DFT results

Crystal & Symmetry & Case & lab value & Theory & Remark & Result \\
\hline
CsRbSiTe$_{3}$ & P-1 & - & - & GGA-PBEsol & - & modulus of rigidity 4 GPa; E 12 GPa \\
MgO (magnesium oxide) & P6$_{3}$/mmc & - & MgO (rocksalt, Fm-3m): band gap 7.5 eV (direct) & HSE & - & theoretical band gap 5.62 eV \\
Tl$_{2}$Mg$_{15}$Be$_{15}$S$_{32}$ & P-4 & - & - & r2SCANh & - & volume per atom 18.7 Å^3/atom \\
ThZrO$_{4}$ & Fd-3m & (110) slab & - & r²SCAN & - & surface formation energy 1.09 J m⁻² \\
TaAl$_{2}$B$_{4}$ & R-3m & - & - & r²SCAN & - & net spin moment 0.00 Bohr magnetons per atom \\
Ba$_{3}$Pd$_{4}$ & Immm & - & - & r²SCAN & - & theoretical band gap 0.00 eV \\
Sb$_{2}$SiO$_{5}$ & P2$_{1}$/c & - & - & r²SCAN & - & ΔE$_{f}$ -1.96 eV atom⁻¹ \\
Sc$_{2}$HfC$_{2}$ & P-3m1 & - & - & r²SCAN & - & ΔE$_{f}$ -0.80 eV atom⁻¹ \\
PdPtGe & I-4m2 & - & - & r²SCAN & - & ρ 12.54 g cm⁻³; decomposition energy (negative if stable) 41 meV per atom; cohesion energy 5.00 eV atom⁻¹; D(E$_{F}$) 0.26 per eV per atom \\
Y4PdGa12 & Im-3m & - & - & r²SCAN & - & bulk elastic modulus 86 GPa \\
Pt4Ga3Ge5 & P-43m & - & - & r²SCAN & - & net spin moment 0.00 Bohr magnetons per atom \\
Y$_{5}$IrTe$_{4}$ & C2/m & - & - & r²SCAN & - & ρ 6.56 g cm⁻³; decomposition energy (negative if stable) 28 meV per atom; cohesion energy 5.15 eV atom⁻¹; D(E$_{F}$) 0.54 per eV per atom \\
Zr$_{7}$Sn$_{16}$TcO$_{47}$F & Cm & - & - & r²SCAN & the magnetic order is undecided & net spin moment 0.06 Bohr magnetons per atom \\
Rb$_{4}$K$_{4}$Hg$_{3}$CdTe$_{4}$ & P4mm & (111) slab & - & r2SCAN+rVV10 & - & surface formation energy 0.28 J m⁻² \\
AgCd3InTeSe4 & Cm & - & - & r2SCAN+rVV10 & - & modulus of rigidity 13 GPa; E 36 GPa \\
CoNi$_{2}$Pt & P4/mmm & - & - & r²SCAN & - & net spin moment 1.01 Bohr magnetons per atom \\